Calculated properties

At the r2SCAN level, Ge substituting for Cu at the Σ5 (310)[001] symmetric tilt grain boundary in θ-CuAl2 (substituting for Cu 2.0 Å from the boundary plane, one solute atom per 0.91 nm²) (remark: not checked against measurements) shows a segregation energy from substitutional solution in the CuAl₂ bulk (negative when the solute is bound) of -0.11 eV.